DFT results

According to MACE-MPA-0 (machine-learned potential), Na2TlInBr4 (space group P2/m, no. 10) (-3% uniaxial strain along [100]) has a lowest optical phonon at the zone centre (negative if imaginary) of 24.68 cm⁻¹.

At the HSE06 level, antimony orthophosphate (SbPO4) (space group Cmcm, no. 63) shows a computed smallest direct gap of 5.185 eV.

According to SevenNet-l3i5 (machine-learned potential), vacancy-ordered double perovskite Cs2RuBr6 has a bulk modulus of 9 GPa.

According to HSE06, BaLaZn2Ga2 (space group P-3m1) has an elastic constant C33 of 64.75 GPa, an elastic constant C44 of 19.16 GPa, a Poisson's ratio (Hill average) of 0.226, a longitudinal speed of sound in a polycrystal of 3.816 km/s, a transverse speed of sound in a polycrystal of 2.271 km/s and an elastic Debye temperature of 252.2 K.

According to EAM (force field), Ti2WCu (space group P4/mmm, no. 123) (remark: doubtful: it relaxed to a cell whose proportions differ from the given one's by over 8%; without LO-TO splitting) has a highest zone-center phonon of 255 cm⁻¹.

At the PET-OMat-S (machine-learned potential) level, Sn6S3SeTe2 (space group C2/m, no. 12) shows a bulk modulus of 46 GPa.

According to MACE-MPA-0 (machine-learned potential), Nb8Cu2AlIn (space group P422, no. 89) has a bulk modulus of 159 GPa.

At the N12 level, Tl2LiYI6 (space group Fm-3m, no. 225) shows a volume of 40.0 Å³ per atom.

According to HSE06, MgHgO2 (space group C2/c, no. 15) has a formation energy of -1.47 eV per atom.

According to GFN1-xTB (tight binding), Ag2ZnCl4 (space group I-42m) has a bulk modulus of 17 GPa.

According to GAM, Ag2InBS4 (space group I-4, no. 82) has a formation energy of -0.26 eV per atom.

At the optB88-vdW level, Li4CaSb2 (space group R-3m, no. 166) shows a formation energy of -0.83 eV per atom.

At the GGA-PBEsol level, Ni3SnN (space group Pm-3m, no. 221) shows a density of states within about 0.4 eV of the Fermi level of 0.617 states/eV per atom and a highest zone-centre vibration of the computed cell of 536.7 cm⁻¹.

According to PBEsol+DMFT, pyrite FeS2 (space group Pa-3) (at 5 GPa) has a largest lasting moment of a d shell in the paramagnet of 0.000 μB and a largest instantaneous moment of a d shell of 1.427 μB.

According to MACE-MPA-0 (machine-learned potential), V10CoNi (space group C2/m, no. 12) has an elastic Debye temperature of 419.9 K.

At the SCAN+rVV10 level, CSi3 (space group P-6m2, no. 187) (+2.25% biaxial strain in the (0001) plane, other dimensions held) shows a density of states within about 0.2 eV of the Fermi level of 0.111 states/eV per atom, an energy relative to the unstrained cell of 13.10 meV/atom and a mean in-plane stress, positive in tension of 6.212 GPa.

At the HSE12s level, MgPtPd2 (space group P4/mmm, no. 123) (-1% biaxial strain in the (001) plane) shows a computed band gap of 0.00 eV.

At the GGA-PBEsol level, WSi5C6 (space group P3m1) (remark: without LO-TO splitting) shows a highest zone-center phonon of 884 cm⁻¹.

At the r2SCANh level, CdP2 (space group Pna21) shows a computed band gap of 2.14 eV. In the lab, CdP2 (phase not stated) shows a band gap of 2.02 eV.

According to HSE03, Ag4Zn2Ge (space group Cmmm) has a volume of 17.8 Å³ per atom.

According to PET-MAD-S 1.6 (machine-learned potential), InGa4P2Bi3 (space group R3m) has an elastic constant C44 of 26.50 GPa, a Poisson's ratio (Hill average) of 0.262, a longitudinal speed of sound in a polycrystal of 3.698 km/s, a transverse speed of sound in a polycrystal of 2.102 km/s and an elastic Debye temperature of 228.3 K.

According to HSE06, Sr2Si2AsP3 (space group C2, no. 5) has a volume of 23.5 Å³ per atom.

At the GW (G₀W₀@r2SCAN) level, CsRbH2Br4 (space group I422) shows a computed smallest direct gap of 7.023 eV.

At the r²SCAN level, Fe8B3C (space group P422) (remark: doubtful) shows a lowest optical phonon at the zone centre (negative if imaginary) of -249.4 cm⁻¹.

At the RS-DDH level, KScSe2 (space group R3m) shows a computed band gap of 2.63 eV.

At the SevenNet-0 (machine-learned potential) level, V4WCr (space group P4/mmm, no. 123) shows a volume of 13.4 Å³ per atom.

According to GGA-PBEsol, Ba2ZnH6 (space group P-3m1) has a static dielectric constant of 15.6.

At the vdW-DF-cx level, VSnO4 (space group I41md, no. 109) (remark: doubtful: the cell and its end members may not have kept one structure) shows an energy of mixing from SnO2 and VO2 in the P42/mnm structure of 73.42 meV/atom.

At the HSE06 level, HfZr2Ru3 (space group P4/mmm, no. 123) shows a lowest optical phonon at the zone centre (negative if imaginary) of 85.59 cm⁻¹.

At the PBEsol on HSE06 bands+SOC level, InBN2 (space group P-4m2) shows an electron mobility at 300 K (mean over directions) of 695.3 cm²/(V s), an electron mobility at 300 K (in the basal plane) of 715.1 cm²/(V s), an electron mobility at 300 K (along c) of 655.8 cm²/(V s), an electron mobility at 300 K (along the stress) of 655.8 cm²/(V s), an electron mobility at 300 K (across the stress, on average) of 715.1 cm²/(V s) and a hole mobility at 300 K (mean over directions) of 80.91 cm²/(V s).

At the r²SCAN level, AlPS2TeSe (space group P1, no. 1) shows a lattice constant a of 5.842 Å, a lattice constant b of 5.994 Å, a lattice constant c of 6.039 Å, a density of 3.368 g/cm³ and a mean distance to the nearest neighbour of 2.194 Å.

According to rev-vdW-DF2, LaPtBi2 (space group P4/nmm, no. 129) has a volume of 27.2 Å³ per atom.